First-principles data

formula, symmetry, system, theory, remark, result
orthorhombic Cs3TaS2Se2, "Fmm2, No. 42", "ε_biax = +2% in the (001) plane, all other strains zero", HSE06, -, calculated bandgap 3.39 eV
rock-salt BaTe, Fm-3m, +1.5% biaxial strain in the (110) plane, GW (G₀W₀@PBE), -, "calculated direct gap Eg,dir 2.888 eV"
tetragonal Al5As2Sb3, "I-4m2, No. 119", -2% isotropic strain within the (001) plane, r2SCANh, -, "calculated direct gap Eg,dir 1.579 eV"
orthorhombic AlB2PAs2, "Imm2, No. 44", -, r²SCAN, -, cell volume per atom 15.8 A^3/atom
orthorhombic Rh3AsP, "I212121, No. 24", -, SCAN, doubtful: it includes the strain energy of another functional's geometry, formation energy from the elements -0.64 eV atom⁻¹
rhombohedral CaAuZn2, "R3m, No. 160", -, r2SCAN+SOC, -, cell volume per atom 21.2 A^3/atom
HfRuI6, P-31m, -, PET-MAD-S 1.6+D3(BJ) (machine-learned potential), -, bulk modulus B 16 GPa
orthorhombic Hf2MgN, "Cmcm, No. 63", in the Hf2ZnN lattice, GGA-PBEsol, -, min. optical phonon freq. at Γ (imag. as negative) 90.76 1/cm